With PBEsol, we obtain for Li$_5$Na (P$\bar{6}$2m) a resistivity times mean free path, ρλ (in the basal plane) of 11.31 10⁻¹⁶ Ω m², a resistivity times mean free path, ρλ (along c) of 10.92 10⁻¹⁶ Ω m² and an energy of mixing from Na and Li in the P63/mmc structure of 30.88 meV/atom.